Computed values

crystal; symmetry; system; functional; formation energy [eV per atom]
ScNb0.25Ta0.75O4; P2/c; random-alloy phase; DFT-r2SCAN; -3.45